First-principles data

With LDA, we obtain for WSSe bilayer sliding from AbA BcB to AbA CaC stacking, lower layer Se-W-S and upper layer S-W-Se from the bottom (with -2% biaxial strain applied, stacking notation starts at the bottom, capitals mark anions) (remark: not checked against measurements) a lattice constant (fixed at the lone layer's with this strain) of 3.127 Å, a change in the electrostatic potential step (vacuum above minus below) of 175.2 mV, a switchable 2D polarization (half the magnitude of the change in the vertical dipole per area) of 0.775 pC/m, a sliding barrier of 17.87 meV per unit cell, a sliding barrier per area of 2.111 meV/Å² and a peak interlayer shear stress of 600 MPa.
With r2SCAN, we obtain for an O atom (bonded to 4 Zn; 2.95 Å from the defect) at an O vacancy holding two H (charge +2; as one H on metal and a hydroxyl; the missing O was bonded to 4 Zn; nearest metals Zn at 1.9 Å, Zn at 1.9 Å, Zn at 2.1 Å, Zn at 3.2 Å and Zn at 3.4 Å) in amorphous In-Zn oxide (In:Zn = 1:3) (remark: not checked against measurements; a learned potential made the glass; without the cell's charged background, about 0.2 eV higher per unit of positive charge; with the core hole its sign may differ) an initial-state O 1s binding-energy shift (relative to its element's mean in the defect-free film) of 0.62 eV and an initial-state O 1s binding-energy shift (relative to the same atom without the defect) of 0.27 eV.
Calculations on near-interface V_O, amorphous SiO₂ on 1L MoS₂ (at a depth of 5.5 Å in amorphous SiO₂ from interface 2, 2-fold coordinated by Si) with HSE06+D3(BJ) (remark: one site in one model) yield a net spin moment (charge state 0) of 0.00 μB and a shortest distance across the vacancy, Si-Si (charge state 0) of 2.34 Å.
With HSE06 (partly with r²SCAN force constants) + T-matrix and Boltzmann transport, we obtain for a P atom occupying a Si lattice site in beta-Si₃N₄ (1×10²⁰ cm⁻³ defects in the -3 charge state, P displaced on relaxation into an interstitial–vacancy-like pair, without phonon–carrier scattering) (remark: the same calculation in r2SCAN missed its lab check on dopants that give free carriers; the defect's scattering is probably a little low; this method makes the pure crystal's conductivity far too high) a mean phonon-defect scattering rate from the force-constant change alone (2 THz) of 0.84 ns⁻¹, a mean phonon-defect scattering rate from the force-constant change alone (3 THz) of 8.8 ns⁻¹, a mean phonon-defect scattering rate from the force-constant change alone (4 THz) of 22 ns⁻¹, a mean phonon-defect scattering rate from the force-constant change alone (6 THz) of 210 ns⁻¹, a mean phonon-defect scattering rate from the force-constant change alone (8 THz) of 210 ns⁻¹ and a mean phonon-defect scattering rate from the force-constant change alone (12 THz) of 210 ns⁻¹.
Calculations on the reaction CHCHCCHO* + O* → CHCHCCO* + OH* on Ir(100) with harmonic transition-state theory on RPBE//rev-vdW-DF2 yield a log10 of the forward rate constant in s⁻¹ (200 °C, per site at unit coverages) of 3.1, a log10 of the forward rate constant in s⁻¹ (300 °C, per site at unit coverages) of 5.1, a log10 of the forward rate constant in s⁻¹ (400 °C, per site at unit coverages) of 6.5 and a log10 of the backward rate constant in s⁻¹ (300 °C, per site at unit coverages) of 2.1.
With PBEsol on r²SCAN geometries, we obtain for Si diffusion via vacancies in MoC (P6̄m2) (on the Mo sublattice, in a pair with one Mo vacancy) (remark: not checked against measurements) a solute-vacancy binding energy (positive if they attract) of 0.62 eV.
Calculations on a C atom (in C4H13N2Si; bonded to 3 H and N; one of 4 alike) of the adsorbed product of the step SiH(NMe2)3 → SiH(NMe2)2* + NMe2* on bare monoclinic HfO2(-111) (coverage 0.76 per nm²) with PBEsol ΔSCF on r²SCAN+rVV10 geometries (remark: its lab check passed, but had no case like this; the product may have lower forms) yield a core-level C 1s binding energy (from the vacuum level of the adsorbate-free surface, calibrated to one measured line) of 291.43 eV.
With r²SCAN+rVV10, we obtain for a C atom (in C2H6Ga; bonded to 3 H and Ga; C-Ga 1.94 Å) of reacted GaMe3 (split into C2H6Ga (on O) and CH3 (on Ga)) on bare (010) face of beta-Ga₂O₃ (θ = 0.73 nm⁻²) (remark: the surface is metastable, as it has a lower form; other products may be lower) a shortest bond length C-H of 1.09 Å, a longest bond length C-H of 1.10 Å and a height above the adsorbate-free surface's top heavy atom of 2.5 Å.
With B3LYP-D4/C-PCM, we obtain for the aqueous cleavage of the Ge-O bond of Ge(OH)3-OSiH3 (a cluster model of SiGe's oxide) by H3PO4 (1 further explicit water, etchant at 1 mol/L, associative path) (remark: this method missed its lab check) a Gibbs energy rise at 25 °C (between the two points that set ωB97M-V's barrier) of 34.0 kJ/mol.
Calculations on GaSb (F-43m) with C on 6.25% of the Ga sites (1.1×10²¹ cm⁻³) (periodic array of neutral dopants, at the undoped r2SCAN+rVV10 lattice, no spin-orbit coupling) with LAK on r²SCAN geometries (remark: not checked against measurements; its carriers are neither clearly free nor bound) yield a magnetic moment per dopant of 0.22 μB, a magnetic moment on C of 0.02 μB and a magnetic moment on C's neighbors of 0.08 μB.
With r²SCAN+rVV10, we obtain for octafluorocyclobutane adsorbed on bare hexagonal La2O3(0001) (coverage 0.83 per nm², intact) a deformation energy of the surface of 0.00 eV, a deformation energy of the adsorbate of 0.02 eV, an interaction energy of the deformed adsorbate and surface of -0.61 eV and a nonlocal dispersion term of the adsorption energy of -0.34 eV.
With r²SCAN+rVV10, we obtain for the band of the skeletal bend at C bonded to three C and N (mixed with the skeletal bend at SiH2 bonded to N and O; the 3rd highest in wavenumber of 3 such; one mode per cell) at the reacting site before the step O-SiH2(NHtBu)* + H2O → O-SiH2(OH)* + tBuNH2 (earlier: SiH2(NHtBu)2 binds at O-H and loses NHtBu as tBuNH2) on a-InGaZnO₄ (6.9 OH/nm²) (supercell cross-section 1.2 nm²) (remark: such values missed their lab check in r2SCAN+rVV10; one small patch, and a learned potential made the glass) a harmonic wavenumber of 338 cm-1 and a harmonic wavenumber with D in place of H of 291 cm-1.
Calculations on diffusion of the substitutional Ti–Al-vacancy pair along the Σ3 (112)[11̄0] STGB of CsCl-type RhAl with r2SCAN (remark: not checked against measurements) yield a migration barrier (along [1-10]) of 2.27 eV, a migration barrier (along [11-1]) of 2.87 eV, a migration barrier in the easiest direction minus the bulk's of -0.63 eV and a migration barrier in the easiest direction minus the bulk's, plus the segregation energy of -0.68 eV.
With r2SCAN, we obtain for an O atom (bonded to 1 In, 1 Ga and 2 Zn at 1.95 to 2.09 Å) in amorphous In-Ga-Zn oxide (In:Ga:Zn = 1:1:2) (defect-free, quenched sample 8) (remark: such values missed their lab check; a learned potential made the glass) a quadrupole coupling C_Q of ¹⁷O of 2.33 MHz and a field-gradient asymmetry η of 0.84.
Calculations on a 3-atom Ni cluster on bare RuO2(110) (lowest heaped or upright form) with PBEsol (remark: the slab's magnetism may be an artefact) yield a shortest Ni-Ni distance within the cluster of 2.18 Å, a shortest distance to a surface O atom of 1.86 Å, a net Bader charge on the cluster of 1.00 e, a net Hirshfeld spin moment on the cluster of 2.7 μB and an adhesion energy against the free cluster frozen in this shape (positive if bound) of 6.02 eV.
With HSE06 ΔSCF on r²SCAN geometries, we obtain for an O atom (neighbours Ga at 1.83 Å (which has 4 O), In at 2.11 Å (5 O), In at 2.13 Å (4 O); 2.59 Å from the defect) at an O vacancy holding one H (charge +1; as H on metal; the missing O was bonded to 3 In; nearest metals In at 2.0 Å, In at 2.1 Å, In at 2.4 Å, Ga at 3.1 Å and Zn at 3.3 Å) in amorphous indium gallium zinc oxide with an atomic ratio of In:Ga:Zn = 2:3:1 (remark: not checked against measurements; a learned potential made the glass; without the cell's charged background, about 0.2 eV higher per unit of positive charge) a core-level O 1s binding-energy shift (relative to its element's mean in the defect-free film) of -0.01 eV.
Calculations on polar orthorhombic (Pca21) HfO2 with N on 1.56% of the anion sites and H on 1.56% of the anion sites (stress-free, Hf32O62NH cell) with r²SCAN+rVV10 (remark: not checked against measurements) yield a lattice constant a of 5.228 Å, a lattice constant b of 5.017 Å and a lattice constant c of 5.050 Å.
Calculations on Sr-site-substituted SrTiO₃ in the perovskite structure (4 Ba per 8 f.u.) (one quasi-random cell, (110) film at 0% biaxial strain, space group Cc) with PBEsol (remark: not checked against measurements; for one orientation of the dopants) yield a lowest zone-center optical phonon (40-atom cell, no LO-TO splitting) of 91 cm-1 and a highest zone-center optical phonon (40-atom cell, no LO-TO splitting) of 798 cm-1.
With ωB97M-V/SMD//B3LYP-D4, we obtain for Si cluster model Si(SiH₃)(OH)₂-H undergoing Si-H oxidation by H₂SO₅ in water (stepwise oxidation mechanism, with 3 additional explicit waters, etchant as a preformed complex at 1 M) (remark: this method missed its lab check) a Gibbs energy barrier at 25 °C (largest rise from the reactants or any minimum reached first) of 96.8 kJ/mol and a log10 of the Eyring rate per bond in s⁻¹ (25 °C, 1 mol/L of preassociated etchant) of -4.2.
With rev-vdW-DF2, we obtain for Ta(CH3)(NH3)Cl2 adsorbed on N-terminated ε-TaN(10-11) (remark: some starts fell apart, so it may be short-lived) a shortest bond from adsorbate H to surface Ta of 2.08 Å.
Calculations on an O atom (bonded to 3 In and 1 Zn; 3.50 Å from the defect) at an O vacancy holding one H (charge +1; as H on metal; the missing O was bonded to 4 In; nearest metals In at 2.1 Å, In at 2.2 Å, In at 2.4 Å, In at 2.8 Å and Zn at 3.7 Å) in amorphous In-Zn-O with In:Zn = 2:1 with r2SCAN (remark: not checked against measurements; a learned potential made the glass; the structure isn't a minimum in HSE06; without the cell's charged background, about 0.2 eV higher per unit of positive charge; with the core hole its sign may differ) yield an initial-state O 1s binding-energy shift (relative to its element's mean in the defect-free film) of -0.12 eV and an initial-state O 1s binding-energy shift (relative to the same atom without the defect) of 0.06 eV.
Calculations on a Sc atom occupying an In lattice site in InSb with DD-RSH-CAM yield a distance from the Sc atom to its nearest neighbour, Sb (charge 0) of 2.83 Å and a displacement of the Sc atom from the lattice site (charge 0) of 0.13 Å.
With r2SCAN, we obtain for ZrO₂ (polar orthorhombic, No. 29) doped with Ga and V on 9.38% and 9.38% of the cation sites respectively (σ = 0, single SQS configuration, Zr₂₆Ga₃V₃O₆₄) (remark: not checked against measurements; the polar phase is strongly distorted) a lattice constant a of 5.335 Å, a lattice constant b of 5.021 Å and a lattice constant c of 5.063 Å.
Calculations on SiMe3(NMe2) adsorbed on fluorinated anatase TiO2(001), with 4.7 terminal F per nm² (adsorbed without dissociation, 0.78/nm²) with r²SCAN+rVV10 (remark: the real surface's reconstruction is left out) yield a net Bader charge on the adsorbate of 0.20 e and a vacuum level shift on adsorption of -1.21 eV.
With LC-ωPBE-D3(BJ)/SMD//B3LYP-D4 with no outer waters, we obtain for the aqueous conversion of [Ti(C5H7O2)2(H2O)2]²⁺ (octahedral, singlet, ligand bound by 4 carbonyl O) to [Ti(C5H7O2)(C5H8O2)(OH)(H2O)]²⁺ (octahedral, singlet, ligand bound by 4 carbonyl O, protonated at C) (balanced by liquid water; ligand, in any protonation state: acetylacetonate) (remark: not checked against measurements) a standard Gibbs energy change at 25 °C of -15.2 kJ/mol.
With PBEsol at r²SCAN's lattice, we obtain for a pair made of a N atom occupying a C lattice site and H in an interstitial position in 3C-SiC (F4̄3m) (3C, q = 0, C_2v) a mean distance from H to 2 Si neighbours (for the defect's H) of 1.724 Å and a mean distance from N to 2 Si neighbours (for the defect's N) of 1.859 Å.
Calculations on a shorted capacitor of polar (Pca21) Hf0.5Zr0.5O2 (001) between Au(110) electrodes (8 cation planes thick, ordered alloy, fcc Au strained to fit the film, abrupt single-domain model, polarization counted from cubic fluorite) with LDA on r²SCAN+rVV10 geometries (remark: not checked against measurements; the electrode is strained by up to 6.0%; an electrode reconstructed) yield an out-of-plane electric field in the film (negative if it opposes the polarization) of 0.3 MV/cm.
With RPBE//r²SCAN+rVV10, we obtain for the reaction InCH3(g) + H* → InH(CH3)* (insertion in a surface bond) at a surface Al atom on hydrogen-covered AlN(0001) (three-quarters of the surface atoms H-terminated, A = 1.00 nm² per cell) (remark: not checked against measurements; a lower path may exist) an activation barrier (from the adsorbed state) of 1.64 eV and a transition-state energy (relative to the separated reactants) of -0.21 eV.
Calculations on an unsupported 8-cation-layer (011) slab cleaved from ferroelectric o-ZrO₂ (Pca21) (bulk P along [001], NH₃ surface density of 3 per 38 Å² on each of the two faces) with one-shot HSE06 on r²SCAN+rVV10 orbitals and geometries (remark: not checked against measurements; includes the effect of the field from its faces' net charge; the bare film is only metastable; it may have no barrier to the lower form; only metastable) yield an energy change from the bare film (per NH3 taken up, negative if favorable) of -0.804 eV.
Calculations on the reactant complex of the gas-phase ligand exchange PtH2(MeCp)(CH3) + AlH3 → PtH3(MeCp) + AlH2(CH3) (singlet) with PW6B95-D3(BJ)//ωB97X-D3(BJ) (remark: not checked against measurements) yield an enthalpy at 298 K relative to the separated reactants of -63.8 kJ/mol.
With r2SCAN, we obtain for Mn diffusion via vacancies in TiRu (Pm3̄m) (on the Ti sublattice, in a pair with one Ti vacancy) a Bader charge of Mn (in the lowest state) of 0.62 e, a magnetic moment of Mn (in the lowest state) of 3.81 μB, a relaxation volume (in the lowest state) of -7.3 Å³, a shortest Mn-Ru distance (in the lowest state) of 2.65 Å and a shortest Mn-Ti distance (in the lowest state) of 3.00 Å.
With r²SCAN ΔSCF, we obtain for a pair made of a F atom occupying an O lattice site and an O vacancy defect in alpha-BeO (charge -1, atom: O with 3 Be at 1.57 to 1.58 Å, 2.6 Å from the defect) (remark: such values missed their lab check) a core-level O 1s binding-energy shift (relative to the perfect crystal) of -1.70 eV, an initial-state part of the O 1s shift (relative to the perfect crystal) of -1.68 eV and a final-state (screening) part of the O 1s shift (relative to the perfect crystal) of -0.02 eV.